Simulation summary

* Mg6GeO8 (#225): DFT-PBEsol isotropic shear modulus μ (Hill approximation) 106.4 GPa, VRH Young's modulus 256.4 GPa, C11 262.0 GPa, C12 86.71 GPa, C44 121.1 GPa
* Hf2Al (#63): MACE-MPA-0 (machine-learned potential) isotropic shear modulus μ (Hill approximation) 44.16 GPa, VRH Young's modulus 116.9 GPa, VRH Poisson's ratio 0.323, longitudinal wave speed cL in a polycrystal 3.978 km/s, transverse acoustic velocity vT in polycrystalline form 2.033 km/s, θD from the mean sound velocity 250.2 K
* Ni2AgAl5 (#44): EAM (force field) (remark: doubtful: it relaxed to a cell whose proportions differ from the given one's by over 8%) isotropic shear modulus μ (Hill approximation) 36.29 GPa, VRH Young's modulus 97.31 GPa, VRH Poisson's ratio 0.341, longitudinal wave speed cL in a polycrystal 5.578 km/s, transverse acoustic velocity vT in polycrystalline form 2.740 km/s, θD from the mean sound velocity 367.7 K
* Al3Se2S (#156), lattice fixed to that of Ga3Se2S: r2SCAN+D3(BJ) isotropic shear modulus μ (Hill approximation) 22.87 GPa, VRH Young's modulus 57.20 GPa, C11 108.0 GPa, C12 29.58 GPa, C13 13.97 GPa
* Zr5Ru4In (#123): DFT-r2SCAN isotropic shear modulus μ (Hill approximation) 68.83 GPa, VRH Young's modulus 179.9 GPa, C11 311.2 GPa, C12 75.06 GPa, C13 119.1 GPa, C33 178.7 GPa
* LiBaCa3B3N6 (#166): PET-MAD-S 1.6 (machine-learned potential) isotropic shear modulus μ (Hill approximation) 46.79 GPa, VRH Young's modulus 118.3 GPa, C11 136.0 GPa, C12 40.56 GPa, C13 63.49 GPa, C33 152.5 GPa
* ZnSb2Te (#160): rev-vdW-DF2 isotropic shear modulus μ (Hill approximation) 17.72 GPa, VRH Young's modulus 45.44 GPa, C11 67.07 GPa, C12 27.83 GPa, C13 19.90 GPa, C33 49.70 GPa
* Zr4InCdC2 (#187): PET-MAD-S 1.6 (machine-learned potential) isotropic shear modulus μ (Hill approximation) 54.29 GPa, VRH Young's modulus 138.8 GPa, C11 216.2 GPa, C12 58.27 GPa, C13 52.92 GPa, C33 180.8 GPa
* rhombohedral perovskite KNbO3: DFT-r2SCAN isotropic shear modulus μ (Hill approximation) 44.50 GPa, VRH Young's modulus 119.4 GPa, C11 235.6 GPa, C12 88.19 GPa, C13 62.13 GPa
* Cd3Hg3S4Te2 (#156): MACE-MPA-0 (machine-learned potential) isotropic shear modulus μ (Hill approximation) 13.26 GPa, VRH Young's modulus 35.91 GPa, C11 57.90 GPa, C12 33.93 GPa, C13 29.49 GPa, C33 67.93 GPa
* Sc5Ag4Cd (#123): DFT-HSE06 isotropic shear modulus μ (Hill approximation) 36.53 GPa, VRH Young's modulus 95.10 GPa, C11 114.2 GPa, C12 65.59 GPa, C13 67.09 GPa, C33 94.49 GPa
* CsRbReO4 (#82): DFT-PBEsol isotropic shear modulus μ (Hill approximation) 2.73 GPa, VRH Young's modulus 7.75 GPa, C11 26.73 GPa, C12 14.40 GPa, C13 12.08 GPa, C33 15.86 GPa
* YbPd2 (#227): PET-OMat-S (machine-learned potential) isotropic shear modulus μ (Hill approximation) 47.49 GPa, VRH Young's modulus 125.9 GPa, C11 167.2 GPa, C12 97.13 GPa, C44 58.22 GPa, VRH Poisson's ratio 0.326
* Y2Bi4O9 (#12): MACE-MPA-0 (machine-learned potential) isotropic shear modulus μ (Hill approximation) 24.75 GPa, VRH Young's modulus 67.65 GPa, VRH Poisson's ratio 0.367, longitudinal wave speed cL in a polycrystal 3.869 km/s, transverse acoustic velocity vT in polycrystalline form 1.775 km/s, θD from the mean sound velocity 234.8 K
* RuPd2NiSi4 (#6): SevenNet-l3i5 (machine-learned potential) isotropic shear modulus μ (Hill approximation) 44.61 GPa, VRH Young's modulus 122.9 GPa, VRH Poisson's ratio 0.378, longitudinal wave speed cL in a polycrystal 5.636 km/s, transverse acoustic velocity vT in polycrystalline form 2.498 km/s, θD from the mean sound velocity 347.6 K
* SrPtCuGa2 (#129): PET-MAD-S 1.6 (machine-learned potential) isotropic shear modulus μ (Hill approximation) 21.99 GPa, VRH Young's modulus 60.65 GPa, C11 131.6 GPa, C12 44.66 GPa, C13 71.19 GPa, C33 115.5 GPa
* Hf3Pt2NiGe3 (#156): PET-OMat-S+D3(BJ) (machine-learned potential) isotropic shear modulus μ (Hill approximation) 66.36 GPa, VRH Young's modulus 173.8 GPa, C11 241.4 GPa, C12 110.5 GPa, C13 101.4 GPa, C33 261.0 GPa
* MgZn5S3Te3 (#156): MACE-MPA-0 (machine-learned potential) isotropic shear modulus μ (Hill approximation) 12.57 GPa, VRH Young's modulus 34.43 GPa, C11 63.03 GPa, C12 37.48 GPa, C13 25.44 GPa, C33 95.20 GPa
* ordered Hg0.25Cd0.75S0.75Te0.25 (#160): DFT-r2SCAN isotropic shear modulus μ (Hill approximation) 15.07 GPa, VRH Young's modulus 41.34 GPa, C11 79.62 GPa, C12 43.23 GPa, C13 38.23 GPa, C33 84.89 GPa
* MgZrNi2Sb2 (#160): SevenNet-0 (machine-learned potential) isotropic shear modulus μ (Hill approximation) 31.77 GPa, VRH Young's modulus 86.38 GPa, C11 145.7 GPa, C12 81.80 GPa, C13 82.62 GPa, C33 135.6 GPa
* Sr4AuAg3 (Pmm2): SevenNet-0 (machine-learned potential) isotropic shear modulus μ (Hill approximation) 11.73 GPa, VRH Young's modulus 31.08 GPa, VRH Poisson's ratio 0.325, longitudinal wave speed cL in a polycrystal 2.825 km/s, transverse acoustic velocity vT in polycrystalline form 1.438 km/s, θD from the mean sound velocity 151.3 K
* CaSnAs2O8 (C2/m): DFT-PBEsol isotropic shear modulus μ (Hill approximation) 38.22 GPa, VRH Young's modulus 94.22 GPa, VRH Poisson's ratio 0.233, longitudinal wave speed cL in a polycrystal 4.977 km/s, transverse acoustic velocity vT in polycrystalline form 2.938 km/s
* ordered TiTa0.5Nb0.5NiAl5 (#139): MACE-MPA-0 (machine-learned potential) isotropic shear modulus μ (Hill approximation) 66.70 GPa, VRH Young's modulus 172.5 GPa, C11 304.1 GPa, C12 20.99 GPa, C13 91.34 GPa, C33 233.4 GPa
* LaIr2GeSi (#107): PET-OMat-S (machine-learned potential) isotropic shear modulus μ (Hill approximation) 85.04 GPa, VRH Young's modulus 210.5 GPa, C11 259.2 GPa, C12 104.1 GPa, C13 77.63 GPa, C33 187.6 GPa
* BaPtIrGa2 (I-4m2): MACE-MPA-0 (machine-learned potential) isotropic shear modulus μ (Hill approximation) 27.50 GPa, VRH Young's modulus 72.74 GPa, C11 118.3 GPa, C12 37.14 GPa, C13 55.62 GPa, C33 84.56 GPa
* LuInO3 (#161): MACE-MPA-0 (machine-learned potential) isotropic shear modulus μ (Hill approximation) 68.64 GPa, VRH Young's modulus 180.2 GPa, C11 276.1 GPa, C12 138.9 GPa, C13 105.9 GPa, C33 213.9 GPa
* double perovskite Cs2NaScCl6: DFT-r2SCAN isotropic shear modulus μ (Hill approximation) 13.82 GPa, VRH Young's modulus 34.56 GPa, C11 44.52 GPa, C12 12.37 GPa, C44 12.49 GPa
* VMo8 (#139): PET-OMAD-S (machine-learned potential) isotropic shear modulus μ (Hill approximation) 90.17 GPa, VRH Young's modulus 241.6 GPa, C11 417.4 GPa, C12 167.1 GPa, C13 166.7 GPa, C33 421.1 GPa
* Sn3STe2 (#12), lattice fixed to that of Ge3STe2: DFT-PBEsol isotropic shear modulus μ (Hill approximation) 32.26 GPa, VRH Young's modulus 87.09 GPa, VRH Poisson's ratio 0.350, longitudinal wave speed cL in a polycrystal 4.332 km/s, transverse acoustic velocity vT in polycrystalline form 2.082 km/s, θD from the mean sound velocity 241.8 K
* Hf4ZrVN4 (#8): MACE-MPA-0 (machine-learned potential) isotropic shear modulus μ (Hill approximation) 91.23 GPa, VRH Young's modulus 236.4 GPa, VRH Poisson's ratio 0.296, longitudinal wave speed cL in a polycrystal 5.292 km/s, transverse acoustic velocity vT in polycrystalline form 2.850 km/s, θD from the mean sound velocity 398.0 K
* Hf2Nb3WN6 (#38): SevenNet-0 (machine-learned potential) isotropic shear modulus μ (Hill approximation) 85.04 GPa, VRH Young's modulus 232.8 GPa, VRH Poisson's ratio 0.369, longitudinal wave speed cL in a polycrystal 6.021 km/s, transverse acoustic velocity vT in polycrystalline form 2.743 km/s, θD from the mean sound velocity 413.1 K
* Nb2MoRu (#225): PET-OMat-S (machine-learned potential) isotropic shear modulus μ (Hill approximation) 92.28 GPa, VRH Young's modulus 243.5 GPa, C11 400.6 GPa, C12 136.6 GPa, C44 72.37 GPa, VRH Poisson's ratio 0.319